- CsZr18Se4S12 in Cmmm, no. 65, He interstitial: DFT (r2SCAN) binding energy of an extra helium atom to the host lattice -0.02 eV, relaxation volume of one He interstitial 0.8 Å³, change in total cell magnetisation on addition of one helium atom 0.00 μ_B
- Nb7Ge2C6 in R-3m, interstitial He: DFT (r2SCAN) binding energy of an extra helium atom to the host lattice -1.91 eV, relaxation volume of one He interstitial 4.6 Å³, change in total cell magnetisation on addition of one helium atom 0.00 μ_B
- hafnium tantalum oxide (HfTa2O7) in Pnna, no. 52, He interstitial: DFT (r2SCAN) binding energy of an extra helium atom to the host lattice -0.91 eV, relaxation volume of one He interstitial 6.5 Å³, change in total cell magnetisation on addition of one helium atom 0.00 μ_B
- yttrium hafnium nitride (YHf3N5) in Cm, no. 8, He interstitial: DFT (r2SCAN) (remark: in a cell of 18 atoms) binding energy of an extra helium atom to the host lattice -0.64 eV, relaxation volume of one He interstitial 1.5 Å³
- intermetallic Ca2Sc8Pt9 in I4/mmm, no. 139, He interstitial: DFT (r2SCAN) binding energy of an extra helium atom to the host lattice -1.15 eV, relaxation volume of one He interstitial 5.4 Å³, change in total cell magnetisation on addition of one helium atom 0.00 μ_B
- yttrium niobium oxide (YNb3O6) in P6322, no. 182, He interstitial: DFT (r2SCAN) binding energy of an extra helium atom to the host lattice -0.48 eV, relaxation volume of one He interstitial 2.2 Å³, change in total cell magnetisation on addition of one helium atom 0.00 μ_B
- titanium ruthenium arsenide (Ti4Ru7As6) in Im-3m, no. 229, He interstitial: revTPSS (remark: in a cell of 17 atoms) binding energy of an extra helium atom to the host lattice -2.03 eV, relaxation volume of one He interstitial 5.7 Å³
- sodium tantalum sulfide (NaTaS2) in P63/mmc, no. 194, He interstitial: DFT (r2SCAN) binding energy of an extra helium atom to the host lattice -0.98 eV, relaxation volume of one He interstitial 6.0 Å³, change in total cell magnetisation on addition of one helium atom 0.00 μ_B